According to DFT-r2SCAN, a Zn atom (with a share of the trapped electrons; neighbours O at 1.93, 2.02 and 2.24 Å; nearest metal Zn at 2.42 Å; 3.48 Å from the defect) at interstitial H (charge -1; as a hydroxyl; nearest metals In at 2.7 Å, In at 2.8 Å, Ga at 3.2 Å, In at 3.5 Å and Zn at 3.5 Å) in amorphous InGaZnO4 (cooled at 270 K/ps) (remark: not checked against measurements; a learned potential made the glass; it may ionize in a larger cell; metals trap two of the electrons, and in HSE06 such forms are almost never as stable as charge +1; without the cell's charged background, about 0.2 eV higher per unit of positive charge; with the core hole its sign may differ) has an initial-state Zn 1s core-level shift (CLS) from the mean Zn binding energy in the defect-free film of 0.59 eV and an initial-state ΔBE(Zn 1s) vs. the same atom without the defect of 1.07 eV.

At the DFT-r2SCAN level, a Zn atom (neighbours O at 1.96, 1.98, 2.02 and 2.03 Å; nearest metal Zn at 2.67 Å; 3.21 Å from the defect) at interstitial H (charge +1; as a hydroxyl; nearest metals Zn at 2.5 Å, Zn at 2.5 Å, Zn at 2.6 Å, Zn at 2.6 Å and Zn at 2.6 Å) in amorphous oxide of In and Zn in the atomic ratio 1:3 (remark: not checked against measurements; a learned potential made the glass; includes a lasting rearrangement of the glass; without the cell's charged background, about 0.2 eV higher per unit of positive charge; with the core hole its sign may differ) shows an initial-state Zn 1s core-level shift (CLS) from the mean Zn binding energy in the defect-free film of -0.11 eV and an initial-state ΔBE(Zn 1s) vs. the same atom without the defect of 0.34 eV.